Q: What does HSE12s give for trigonal Cd5SnS5Te [P3m1, no. 156] (lattice parameters set to Pb5SnS5Te values)?
A: The calculated min. direct gap is 1.535 eV.

Task: estimate the HSE result for rhombohedral ordered In0.75Ga0.25P0.25As0.75 [R3m, no. 160] (P = 4 GPa).
Answer: calculated min. direct gap 0.632 eV